First-principles data

Q: What does HSE06 hybrid DFT give for Zr2InAl (P4/mmm) (+1% biaxial strain in the (100) plane, other dimensions held)?
A: The near-Fermi-level density of states (DOS, window half-width ≈ 0.2 eV) is 0.513 states/eV per atom, the mean Fermi velocity ⟨vF⟩ is 5.189 10⁵ m/s, the strain energy Es is 3.233 meV atom⁻¹ and the half-trace of the in-plane stress tensor (compression negative) is 2.459 GPa.

Q: What does mTASK give for Cu5Sb (C2/m)?
A: The near-Fermi-level density of states (DOS, window half-width ≈ 0.2 eV) is 0.228 states/eV per atom.